DFT results

- slab model of the monoclinic Hf0.5Zr0.5O2 (010) surface (P21/c, free-standing, 6 cation layers), alternating Hf/Zr planes, under +3% in-plane biaxial strain, no adsorbates: HSE06 on r²SCAN+rVV10 geometries (remark: not checked against measurements) vacuum-level difference ΔE_vac between the two sides (absolute value) 0.01 eV